Calculated properties

oxygen vacancy (V_O) in amorphous indium gallium oxide with In:Ga = 1:1, realization no. 3 of the 180-atom cell by HSE06 (relaxed in HSE06) + transition-state theory with r2SCAN prefactors (remark: a learned potential made the glass; not checked against measurements; corrected for the glass's own relaxation) → Ea(D) of the defect (q = +2, 100–400 °C) 1.69 eV, log10 of the frequency factor D0 for diffusion in cm²/s, charge +2, 100–400 °C -1.7
amorphous In-Ga-Zn oxide (In:Ga:Zn = 1:3:2), O atom (bonded to 1 In and 2 Ga; 3.11 Å from the defect) at an O vacancy (charge 0; the missing O was bonded to 2 Ga and 1 Zn; nearest metals Ga at 1.6 Å, Ga at 1.7 Å, Zn at 1.8 Å, Ga at 3.7 Å and Zn at 3.9 Å) by r²SCAN (remark: not checked against measurements; a learned potential made the glass; with the core hole its sign may differ) → O 1s binding energy shift without final-state effects, relative to the O average in the defect-free film -0.10 eV, defect-induced initial-state shift in the O 1s binding energy of the same atom -0.06 eV
gas-phase reaction ZnMe(OtBu) → ZnMe(OH) + Me2C=CH2 by ωB97M-V//PBE0-D3(BJ) (remark: not checked against measurements) → enthalpy change of the reaction at 298 K 56.4 kJ/mol, Gibbs free energy of reaction at 298 K and 1 bar 4 kJ/mol, Gibbs free energy of reaction at 500 K and 1 bar -33 kJ/mol, Gibbs free energy of reaction at 700 K and 1 bar -70 kJ/mol
P substituting for Se in free-standing monolayer 1T-HfSe₂ by HSE06 (remark: depends on the cell's size; not checked against measurements) → formation energy when neutral (from black P and solid Se) 2.45 eV
diamond cubic Si, migration of the K interstitial, path: the lowest for long-range travel, charge +1 by r²SCAN (remark: this method missed its lab check) → migration volume (positive if pressure raises the barrier) 1.8 Å^3, slope of migration energy vs. tensile biaxial strain in the (001) plane -13 meV/%, minimum strain derivative of the migration barrier over orientations, uniaxial stress along [110] (tensile strain positive) -81 meV/%, maximum strain derivative of the migration barrier over orientations, uniaxial stress along [110] (tensile strain positive) 69 meV/%
RuCp2 adsorbed on bare RuAl(110), coverage 1.00 per nm², intact by rev-vdW-DF2 (remark: the same calculation in r2SCAN+rVV10 missed its lab check; at best metastable, as a reacted form is lower in r2SCAN+rVV10) → binding energy to the surface (negative if bound) -0.82 eV
a free-standing (100) film of 6 cation layers cut from β (C2/m) Ga2O3, indexed on a 12.2 × 3.0 × 5.8 Å cell, 2×1 cell, with 2 HCl taken up on each face per 35 Å² cell by r2SCAN+rVV10 (remark: not checked against measurements) → surface stress f along the 6.08 Å cell axis (f > 0 for tension) -2.23 N/m, diagonal component of the surface stress tensor perpendicular to the 6.08 Å lattice vector (tension taken as positive) -1.63 N/m, unsigned shear surface stress along the cell's 6.08 Å side 0.00 N/m
adsorbed MoOCl₄ on β-phase Mo₂N(001) with a mixed Mo–N termination by r2SCAN+rVV10//rev-vdW-DF2 (remark: the same calculation in rev-vdW-DF2 missed its lab check on binding energies; some starts fell apart, so it may be short-lived) → Gibbs free energy change on adsorption (harmonic) at 200 °C and 10 Pa -5.52 eV, Gibbs free energy change on adsorption (harmonic) at 300 °C and 10 Pa -5.23 eV, Gibbs free energy change on adsorption (harmonic) at 400 °C and 10 Pa -4.94 eV
zinc-blende GaAs (No. 216), Cᵢ, charge state +1, total spin 1/2, approximate point group C2v by HSE06 → total net spin on arsenic atoms 0.15 electrons, total net spin on carbon atoms 0.69 electrons, total net spin on gallium atoms 0.16 electrons
SiO2 on Si0.75Ge0.25(110) strained to Si, mean line of the regular Si atoms inside the amorphous SiO2 in a stack by HSE06 ΔSCF (remark: one small model of the interface; the frozen core made Si's shifts 12% too large in test molecules; includes this model's interface dipole) → ΔBE(Si 2p) vs. the Si₀.₇₅Ge₀.₂₅ interior mean 3.91 eV
indium gallium oxide (amorphous, 3 In per 1 Ga), O atom (neighbours Ga at 1.92 Å (which has 4 O), Ga at 1.92 Å (3 O), In at 2.39 Å (7 O), In at 2.44 Å (6 O); 3.07 Å from the defect) at an O vacancy (charge +1; the missing O was bonded to 2 In and 1 Ga; nearest metals Ga at 1.8 Å, In at 2.5 Å, In at 2.6 Å, Ga at 2.9 Å and In at 3.6 Å) by HSE06 on r2SCAN geometries (remark: not checked against measurements; a learned potential made the glass; it may ionize in a larger cell; this form is never the stable one in HSE06) → ¹⁷O isotropic hfcc -45.5 MHz, ¹⁷O hyperfine principal value (smallest in magnitude) -35.2 MHz, principal ¹⁷O hyperfine coupling constant of intermediate magnitude -35.5 MHz, ¹⁷O hyperfine principal value (largest in magnitude) -65.8 MHz
(110) surface of molybdenum carrying 3.6 Br per nm² on the terrace, etch step *MoBr2 + *Br → MoBr3(g) (the Mo is an adatom, and takes Br from the terrace), 1.12 nm^2 surface supercell by r2SCAN+rVV10 (remark: other bonds change too) → QTAIM charge of the reacting Br atom in the transition state -0.57 e
a-SiO₂ with 4.1 surface OH sites per nm², etch step (*O)2SiF2 + PF5(g) → (*O)SiF3 + *OPF4 (PF5 breaking the Si-O back bond; once the site has reacted with 1 HF), reacting Si: initial d(Si-F) = 1.57, 1.58 Å, d(Si-O) = 1.59, 1.61 Å, 1.59 Å bond broken, 1.45 nm² supercell by transition-state theory on rev-vdW-DF2//r2SCAN+rVV10 (remark: r2SCAN+rVV10 missed its lab check on barriers; one patch of a glass that a learned potential made; one site of one small amorphous model; the surface is metastable, as it has a lower form) → log₁₀ of the barrier-crossing rate (s⁻¹ per free site) from the gas phase at 25 °C and 1 Torr -14.5, log₁₀ of the barrier-crossing rate (s⁻¹ per free site) from the gas phase at 250 °C and 1 Torr -8.4, log₁₀ of the barrier-crossing rate (s⁻¹ per free site) from the gas phase at 600 °C and 1 Torr -4.9, log base 10 of the per-second reaction rate constant of the adsorbed species at 25 °C -9.9, log base 10 of the per-second reaction rate constant of the adsorbed species at 250 °C -1.1, log base 10 of the per-second reaction rate constant of the adsorbed species at 600 °C 3.6
zircon-type HfSiO₄, V_Si, charge -1, spin 1/2, about C1 symmetry, nucleus: Hf with 8 O at 2.08 to 2.26 Å, 3.08 Å from the atom with the most spin by DD-PBE0 on HSE06 geometries → atomic spin population (Voronoi partitioning) 0.003 electrons
amorphous mixed oxide of indium, gallium and zinc in the atomic proportions 3:1:2, O atom (bonded to 3 In; 3.10 Å from the defect) at an O vacancy (charge +2; the missing O was bonded to 2 In, 1 Ga and 1 Zn; nearest metals In at 2.1 Å, In at 2.3 Å, Ga at 2.4 Å, Zn at 2.9 Å and Ga at 3.3 Å) by r²SCAN (remark: not checked against measurements; a learned potential made the glass; includes a lasting rearrangement of the glass; without the cell's charged background, about 0.2 eV higher per unit of positive charge; with the core hole its sign may differ) → O 1s binding energy shift without final-state effects, relative to the O average in the defect-free film -0.86 eV, defect-induced initial-state shift in the O 1s binding energy of the same atom 0.02 eV
low-density amorphous InGaZnO₄ (5.53 g/cm³), O atom (bonded to 1 In, 1 Ga and 1 Zn; 3.35 Å from the defect) at interstitial H (charge +1; as a hydroxyl; nearest metals In at 2.6 Å, Ga at 2.6 Å, In at 3.0 Å, Ga at 3.0 Å and Zn at 3.5 Å) by LAK on r2SCAN geometries (remark: such values missed their lab check; a learned potential made the glass; includes a lasting rearrangement of the glass) → ¹⁷O quadrupolar coupling constant C_Q 3.03 MHz
indium zinc oxide (amorphous, 1 In per 1 Zn), In atom (neighbours O at 2.05, 2.14, 2.17, 2.23 and 2.42 Å; H at 2.12 Å; nearest metal Zn at 3.03 Å; 2.12 Å from the defect) at an O vacancy holding two H (charge +1; as two H on metals; the missing O was bonded to 2 In and 1 Zn; nearest metals Zn at 1.8 Å, In at 2.1 Å, In at 2.2 Å, In at 3.2 Å and In at 3.4 Å) by HSE06 on r2SCAN geometries (remark: a learned potential made the glass; the structure isn't a minimum in HSE06; this method's Ga and In couplings were 30 to 70% too small in two measured radicals; the isotropic part lacks core polarization; this form is never the stable one in HSE06) → isotropic hyperfine parameter a for In-115 -59.2 MHz, ¹¹⁵In A-tensor principal value (smallest by absolute value) -55.4 MHz, principal ¹¹⁵In hyperfine coupling constant of intermediate magnitude -60.1 MHz, largest-magnitude eigenvalue of the In-115 hyperfine matrix -62.2 MHz
[WO(OH)₅]²⁻ in aqueous solution, octahedrally coordinated, doublet spin state by B3LYP-D4/C-PCM with no outer waters → bond distance between tungsten and the oxo oxygen 1.767 Å, shortest W–O(hydroxide) distance 2.022 Å, longest W–O(hydroxo) distance 2.126 Å
amorphous mixed oxide of indium, gallium and zinc in the atomic proportions 1:1:4, H atom (neighbours Zn at 1.68 Å (which has 3 O), Zn at 1.72 Å (3 O); nearest O at 2.83 and 2.93 Å) at an O vacancy holding one H (charge -1; as H on metal; the missing O was bonded to 1 In and 2 Zn; nearest metals Zn at 1.9 Å, Zn at 1.9 Å, In at 2.5 Å, Zn at 3.0 Å and Ga at 3.1 Å) by r²SCAN (remark: such values missed their lab check, which had only other elements; a learned potential made the glass; metals trap two of the electrons, and in HSE06 such forms are almost never as stable as charge +1; includes a lasting rearrangement of the glass) → ²H quadrupole coupling C_Q (eQV_zz/h) 0.048 MHz, electric field gradient asymmetry parameter 0.73
GaAs (F-43m) with Ge on 1.56% of the Ga sites (3.4×10²⁰ cm⁻³), periodic array of neutral dopants, at the undoped r2SCAN lattice, no spin-orbit coupling by r²SCAN (remark: not checked against measurements) → band velocity at the Fermi surface normalized to the undoped band's (corrected for the dopant array's band folding) 0.99, band-unfolding weight on the Fermi surface 97 %, Ge-derived fraction of the band at the Fermi level EF 7.0 %, Fermi-surface band character from the original atom on the dopant site, before substitution 0.9 %
perovskite LaYbO3, stress-free, space group Pnma, pseudocubic axes a ≤ b ≤ c, single domain at 0 K and fixed strain by LDA → smallest principal value of the zero-frequency dielectric tensor 25.8, middle eigenvalue of the static dielectric tensor 29.3, maximum principal static relative permittivity 37.3
rock-salt MgO, Oᵢ, charge -2, atom: Mg with 7 O at 1.83 to 2.43 Å, 1.8 Å from the defect by r²SCAN → ground-state partial charge on magnesium from Bader analysis 1.66 e, shift in the QTAIM atomic charge of Mg from its value in the defect-free crystal -0.01 e
O-vacancy defect near the interface between Al₂O₃ and Si(001), depth 5.4 Å in a-Al₂O₃ from interface 1, top Si(001) face/Al₂O₃, site bound to 4 Al by r²SCAN (remark: one site in one model; shallow levels aren't counted; a lower structure may be missing) → Fermi-level-independent charge state within the band gap of Si 2 e
a free-standing (-111) film of 5 cation layers cut from monoclinic (P21/c) HfO2, with 3 H2O taken up on each face per 44 Å² cell by r2SCAN+rVV10 (remark: not checked against measurements) → mean cation q_Bader (cation layer 1 from the surface, two-face average) 2.66 e, mean cation q_Bader (cation layer 2 from the surface, two-face average) 2.65 e, mean cation q_Bader (cation layer 3 from the surface, two-face average) 2.66 e